At the DFT-r2SCAN level, Mn7B3 (space group P63mc, no. 186) shows a V_zz(B) of -0.65 ×10²¹ V/m², an EFG asymmetry (B) of 0.00, a magnitude of e²qQ/h at the B site of 0.639 MHz and a highest nuclear quadrupole resonance frequency of boron of 0.320 MHz.